At the DFT-HSE06 level, the Tc_{Ti} defect in rutile TiO₂ (net spin 1 μB at charge +2 and 2 μB at charge +1) (remark: depends on the cell's size; the host also self-traps holes; such barriers missed their lab check, and real ones can be far lower) shows a classical hole trapping barrier from configuration-coordinate potential energy curves, defect charge +1 before capture of 0.09 eV and a Marcus barrier for hole capture in charge state +1 of 0.07 eV.